| crystal | space group | case | method | remark | result | experiment |
|---|---|---|---|---|---|---|
| MgHfTi2 | Pmm2 | at 8 GPa | PBEsol | - | volume per atom 17.5 Å³ per atom | - |
| Cd2STe | Cm | +2% biaxial strain parallel to (010) | r²SCAN | - | calculated E_g^dir 0.367 eV | - |
| W3MnCo4P4 | Pm | -1.6% biaxial strain parallel to (010) | PBEsol | - | calculated bandgap energy 0.00 eV | - |
| Pt3PdGe2Si2 | Pm | at 8 GPa | PET-OMat-S (machine-learned potential) | - | volume per atom 15.3 Å³ per atom | - |
| MnFeNi2 | Imm2 | +1.5% biaxial strain in the (001) plane, other dimensions held | PBEsol | - | net magnetic moment μ 0.00 μB per atom | - |
| ScHF2 | P4/mmm | - | PBE | - | harmonic average of the effective mass of holes over crystal directions 0.674 m₀ | - |
| Zr2Ti2VN5 | R-3m | +1.6% biaxial (0001) strain at constant perpendicular cell length | r²SCAN+rVV10 | - | DOS near E_F (about ±0.2 eV) 0.488 states/eV per atom | - |
| rock-salt ScN | Fm-3m | -2.25% biaxial strain in the (001) plane, other dimensions held | PBE | - | lowest Γ-point phonon frequency excluding acoustic modes (imaginary reported as negative) 272.8 cm⁻¹ | - |
| MgCdPI | P3m1 | +0.5% biaxial strain parallel to (0001) | LDA | without LO-TO splitting | ω_max(Γ) 399 cm⁻¹ | - |
| NbW2CN2 | P3m1 | at 2 GPa | r²SCAN | - | relative volume change -0.791 % | - |
| cadmium selenide | P63/mmc | - | PBEsol | - | DOS near E_F (about ±0.2 eV) 0.025 states/eV per atom; total energy per atom referenced to the wurtzite (B4) structure 122.2 meV per atom | - |
| Mg2TlAl | F-43m | - | MS2 | doubtful | mean Fermi speed 9.210 10⁵ m/s | - |
| rutile-type zirconia | - | - | PBE | without LO-TO splitting | ω_max(Γ) 749 cm⁻¹ | ZrO2 (monoclinic, P21/c): highest zone-centre phonon 757 cm⁻¹ (highest Raman-active mode, Raman spectroscopy) |
| Ta3NbC4 | P4/mmm | - | WC | - | DOS near E_F (about ±0.2 eV) 0.337 states/eV per atom | - |
| NbCoAl2 | P4/mmm | - | PET-OMat-S (machine-learned potential) | - | volume per atom 14.6 Å³ per atom | - |
| HgCdSTe | P-4m2 | - | r²SCAN | without LO-TO splitting | ω_max(Γ) 246 cm⁻¹ | - |